First-principles data

YMgPd (No. 189)
functional: r2SCAN meta-GGA
Im ε_inter at ħω = 0.5 eV: 99
Im ε_inter at ħω = 0.75 eV: 64
Im ε_inter at ħω = 1 eV: 35
Im ε_inter at ħω = 1.25 eV: 19
Im ε_inter at ħω = 1.5 eV: 18
Im ε_inter at ħω = 2 eV: 14

Cs₂PdI₂Cl₂ (No. 25)
functional: r2SCAN+SOC
magnitude of the valence-band spin splitting: 0.00 meV
linear-in-k valence-band spin-splitting parameter: 0.07 eV Å
conduction-electron spin splitting: 0.00 meV